Simulation summary

TiCl₄/a-HfO₂ with 6.7 surface OH groups per nm², adsorbed as the whole molecule, 0.84 per square nanometre by RPA@PBEsol//r²SCAN+rVV10 (remark: not checked against measurements; one small patch, and a learned potential made the glass; a bond of the surface opens) → energy of adsorption, negative when adsorption is favorable -2.07 eV
adsorbed Al(CH₃)₂Cl on Al/Ni-terminated NiAl(110) by r²SCAN+rVV10//rev-vdW-DF2 (remark: the same calculation in rev-vdW-DF2 missed its lab check) → Ead (negative = bound) -1.28 eV, energy of formation from Al(s), CH₄(g), HCl(g) and H₂(g) -1.06 eV
SF₄ adsorbate on NH₂/NH-terminated β-Si₃N₄(0001) (6.0 NH₂ nm⁻², 6.0 NH nm⁻²), adsorbed as the whole molecule, 0.67 per square nanometre by rev-vdW-DF2//r²SCAN+rVV10 (remark: not checked against measurements) → energy of adsorption, negative when adsorption is favorable -0.63 eV
dicobalt hexacarbonyl tert-butylacetylene adsorbed on fluorinated α-Al2O3(0001), with 15.3 bridging F per nm², adsorbed as the whole molecule, 0.73 per square nanometre by ωB97M-V//r²SCAN+rVV10 (remark: not checked against measurements) → energy of adsorption, negative when adsorption is favorable -0.76 eV
BCl3 adsorbed on bare Cu(111), coverage 1.14 per nm², intact by rev-vdW-DF2 (remark: the same calculation in r2SCAN+rVV10 missed its lab check) → energy of adsorption, negative when adsorption is favorable -0.41 eV
NH₂ on an otherwise clean Ru(0001) surface, adsorbed as the whole molecule, 0.99 per square nanometre by r²SCAN+rVV10 (remark: this method missed its lab check) → energy of adsorption, negative when adsorption is favorable -3.27 eV
CH3NHCHCH2 adsorbed on Rh(111) by RPBE//rev-vdW-DF2 (remark: the same calculation in rev-vdW-DF2 missed its lab check) → Ead (negative = bound) -0.71 eV, formation energy relative to CH₄(g), NH₃(g) and H₂(g) 3.32 eV
SiF4 adsorbed on Ir(111), with a quarter layer of O in fcc hollows (2×2), coverage 0.98 per nm², intact by r²SCAN+rVV10 (remark: not checked against measurements) → energy of adsorption, negative when adsorption is favorable -0.38 eV
PCl₃ on α-cristobalite SiO₂(101) with 4.9 single silanols per nm², adsorbed as the whole molecule, 0.61 per square nanometre by r²SCAN+rVV10 (remark: this method missed its lab check) → energy of adsorption, negative when adsorption is favorable -0.45 eV
MoO2(acac)2 adsorbed on Mo(321), acac: acetylacetonate by optB88-vdW//rev-vdW-DF2 (remark: the same calculation in rev-vdW-DF2 missed its lab check; some starts fell apart, so it may be short-lived) → Ead (negative = bound) -6.54 eV, energy of formation from Mo(s), CH₄(g), H₂O(g) and H₂(g) 3.09 eV
SiHF3 adsorbed on Si-terminated tetragonal MoSi2(112) by RPBE//rev-vdW-DF2 (remark: the same calculation in rev-vdW-DF2 missed its lab check) → Ead (negative = bound) 0.09 eV, formation energy relative to HF(g), SiH₄(g) and H₂(g) -3.43 eV
Mo(CO)₆ on 2×1-reconstructed Si₀.₅Ge₀.₅(100) with both atoms of each dimer capped by one H, adsorbed as the whole molecule, 0.82 per square nanometre by RPA+rSE@PBEsol//r²SCAN+rVV10 (remark: not checked against measurements; one random arrangement of the alloy) → energy of adsorption, negative when adsorption is favorable -0.45 eV
atomic Cl adsorbed on Si/Ti-terminated C54-TiSi2(131) (axes a < b < c) by r²SCAN+rVV10//rev-vdW-DF2 (remark: the same calculation in rev-vdW-DF2 missed its lab check) → Ead (negative = bound) -4.34 eV, ΔEf [HCl(g)/H₂(g) reference] -2.08 eV
adsorbed H₂O on Co/Si-terminated CoSi₂(110) by r²SCAN+rVV10//rev-vdW-DF2 (remark: the same calculation in rev-vdW-DF2 missed its lab check) → Ead (negative = bound) -0.63 eV
adsorbed H₂ on Al/Sc-terminated Al₃Sc(111) by optB88-vdW//rev-vdW-DF2 (remark: the same calculation in rev-vdW-DF2 missed its lab check) → Ead (negative = bound) -0.27 eV
CF₂ on the Si(100)-(2×1):F surface, one F on every dimer atom, adsorbed as the whole molecule, 0.85 per square nanometre by r²SCAN+rVV10 (remark: not checked against measurements; at best metastable, as a reacted form is lower in r2SCAN+rVV10) → energy of adsorption, negative when adsorption is favorable -0.38 eV